First-principles data

HoNiAl in P-62m, (11-21) surface, ending in 2 Ni over 2 Ho by r2SCAN meta-GGA => work function φ 3.5 eV
BaPtGe(100) in P213, Pt-terminated, with Ba beneath by r2SCAN meta-GGA => work function φ 2.9 eV
NbCoIrZn(110) in F-43m, NbCoIrZn-terminated, with NbCoIrZn beneath by r2SCAN meta-GGA => work function φ 4.6 eV
HoAgSn(0001) in P63mc, terminated by half a layer of Ho, with Sn beneath by r2SCAN meta-GGA => work function φ 2.8 eV